* short-circuited Ru(0001)/Pca2_1-Hf$_{0.5}$Zr$_{0.5}$O$_2$(111)/Ru(0001) heterostructure, 6 cation planes thick, ordered alloy, hcp Ru strained to fit the film, abrupt single-domain model, polarization counted from cubic fluorite, with 1/2 N added for each outermost cation at its top interface, polarized away from the top interface, planes counted from the interface that the polarization points away from: r2SCAN+rVV10 (remark: not checked against measurements) average cation Bader charge in cation layer 1 2.63 e, average cation Bader charge in cation layer 2 2.67 e, average cation Bader charge in cation layer 3 2.67 e, average cation Bader charge in cation layer 4 2.67 e, average cation Bader charge in cation layer 5 2.67 e, average cation Bader charge in cation layer 6 2.53 e
* the reaction Al(N(CH3)2)(dmap)* → Al(N(CH3)2)* + dmap* on Al/Ni-terminated NiAl(110), dmap: 1-dimethylamino-2-propoxide: RPBE//rev-vdW-DF2 (remark: a much lower path may exist; DFT didn't follow the whole path) energy barrier for the surface reaction from the adsorbed initial state 1.66 eV
* the reaction SiI4* → SiI3* + I* on Si-terminated CoSi2(111): optB88-vdW//rev-vdW-DF2 (remark: the same calculation in rev-vdW-DF2 missed its lab check) energy barrier for the surface reaction from the adsorbed initial state 0.24 eV, TS energy vs. gas-phase reactant -0.62 eV
* CCCHCHCCC adsorbed on Mo(110): rev-vdW-DF2 nearest surface Mo distance from adsorbate C 2.03 angstrom, d$_{max}$(C-C) within the adsorbate 1.43 angstrom, max. C-H bond length (adsorbate) 1.10 angstrom